| compound | symmetry | system | method | remark | result |
|---|---|---|---|---|---|
| cubic carbon (C) | Fd-3m, cubic | substitutional hafnium, charge -1, spin 1/2, about D2d symmetry, nucleus: C with 4 C at 1.54 to 1.55 Å, 4.37 Å from the atom with the most spin, mean of 8 alike | HSE | - | isotropic ¹³C hyperfine coupling constant 8.54 MHz; ¹³C anisotropic hyperfine parameter b (A∥ = a + 2b) 0.43 MHz; ∫(ρ↑ − ρ↓) dV over the atom's Voronoi cell 0.004 electrons; PAW-sphere s spin population of the atom 0.001 electrons; site-projected net spin of p character (PAW sphere) 0.002 electrons |
| 4H-silicon carbide | - | oxygen interstitial neighboring silicon on the carbon site, 4H polytype, charge -1, spin 1/2, on the hexagonal site of C, about Cs symmetry, nucleus: C with 4 Si at 1.88 to 1.89 Å, 3.22 Å from the atom with the most spin | DD-PBE0 on HSE06 geometries | this charge is never the stable one | isotropic ¹³C hyperfine coupling constant 29.5 MHz; ¹³C anisotropic hyperfine parameter b (A∥ = a + 2b) 4.18 MHz; ∫(ρ↑ − ρ↓) dV over the atom's Voronoi cell 0.047 electrons |